Simulation summary

* LaYMo$_{2}$N$_{6}$ in Pm: rev-vdW-DF2 (remark: doubtful: it includes the strain energy of another functional's geometry) energy relative to the composition-weighted average of YMoN$_{3}$ and LaMoN$_{3}$ in their P21/m forms 17.26 meV atom⁻¹